Computed values

With PBEsol, we obtain for AuRhO₂ (space group R-3m) an atomic volume of 12.5 Å^3/atom.
Calculations on FeNiP (space group P4/nmm) with LDA (remark: doubtful: it includes the strain energy of another functional's geometry) yield an E_f of -0.50 eV atom⁻¹.
Calculations on Mo₃RuN₄ (space group P-3m1) with PET-MAD-S 1.6 (machine-learned potential) (remark: doubtful: the cell is unstable against strain in DFT) yield a G_VRH of 112.5 GPa, a Young's modulus (Voigt–Reuss–Hill average) of 296.1 GPa, an elastic stiffness constant C11 of 388.5 GPa, an elastic stiffness constant C12 of 190.9 GPa, an elastic stiffness constant C13 of 208.0 GPa and an elastic stiffness constant C33 of 426.5 GPa.
Calculations on Ti₂ZrSnS₈ (space group Cm) with r2SCAN+D3(BJ) yield a calculated band-gap energy of 0.31 eV.
With HSE06, we obtain for LaZrPt₂Ge₂ (space group P-3m1) an elastic stiffness constant C33 of 164.9 GPa, an elastic stiffness constant C44 of 47.79 GPa, a Poisson's ratio (Voigt–Reuss–Hill average) of 0.304, a v_L (polycrystal) of 4.409 km/s, a shear sound speed (polycrystalline) of 2.339 km/s and a Debye temperature from elastic constants of 286.5 K.
Calculations on LiYPdSi (space group F-43m) with HSE06 yield a calculated smallest direct gap of 1.181 eV.
When NaCN (Fm-3m) is measured, the formation enthalpy is -87.5 kJ/mol, or -0.302 eV/atom (298 K). Calculations on NaCN (space group Cc) with LDA (remark: doubtful: it includes the strain energy of another functional's geometry) yield an E_f of -0.16 eV atom⁻¹.
Calculations on NaLi2YP2 (space group P-3m1) with mBEEF yield an E_f of -1.09 eV atom⁻¹.
Calculations on Sc5Nb2O12 (space group C2/m) with MACE-MPA-0 (machine-learned potential) yield a bulk modulus B_0 of 143 GPa.
Calculations on BaAgAl₂Si (space group Imm2) (constrained to the BaMgAl₂Si lattice) with PBEsol yield an electron-phonon resistivity at 300 K of 28.8 μΩ·cm.
Calculations on ordered HgSe₀.₇₅Te₀.₂₅ (space group P3m1) (constrained to the Cd₄Se₃Te lattice) with revPBE0 (remark: doubtful: the run may have ended in a false, metastable or unconverged electronic or spin state) yield a calculated smallest direct gap of 0.586 eV.
With HISS, we obtain for BaMg2SeS2 (space group Immm) (+1.5% uniaxial strain along [001]) a calculated smallest direct gap of 3.103 eV.
Calculations on InGaSe₃ (space group Cc) with HSEsol yield an atomic volume of 26.6 Å^3/atom.
With r2SCAN+D3(BJ), we obtain for AlCl₃ (space group R-3) (pressure: 3 GPa) a lowest q = 0 optical phonon frequency ν_opt (minus sign if imaginary) of 133.6 1/cm.
With PBEsol, we obtain for Sc₂C (space group R-3m) an atomic volume of 17.3 Å^3/atom.
With PET-OMat-S (machine-learned potential), we obtain for MgPtNiZn (space group I-4m2) a lowest q = 0 optical phonon frequency ν_opt (minus sign if imaginary) of 133.4 1/cm.
Calculations on K2CrH5 (space group P4/mmm) with optB86b-vdW yield a calculated band-gap energy of 1.85 eV.
Calculations on BaAu₂SnTe₂Se₂ (space group C2) with rSCAN yield a calculated band-gap energy of 1.00 eV.
Calculations on TaSb₄ (space group C2/c) (constrained to the VSb₄ lattice) with HISS (remark: doubtful: it relaxed to a cell whose proportions differ from the given one's by over 8%) yield a calculated band-gap energy of 0.00 eV.
With AM05, we obtain for HfZrGe₂O₈ (space group Cmmm) a calculated smallest direct gap of 1.304 eV.
With PBEsol, we obtain for Ga5B3N6As2 (space group P3m1) a DOS near E_F (about ±0.4 eV) of 0.071 states/eV per atom.
Calculations on Rb₂TlInO₄ (space group P2/m) with PBEsol yield an atomic volume of 16.0 Å^3/atom.
With r2SCAN, we obtain for Hf₂TaIrO₈ (space group Cmm2) a density of 9.919 g/cm³, an average distance from each atom to its closest neighbor of 2.016 angstrom, a cell length a of 6.752 angstrom, a cell parameter along the b axis of 6.769 angstrom, a c of 6.286 angstrom and a mean bond length between the Ta site and its 6 nearest neighbours of 1.990 angstrom.
With MACE-MPA-0 (machine-learned potential), we obtain for LiScIrAs (space group F-43m) a bulk modulus B_0 of 160 GPa.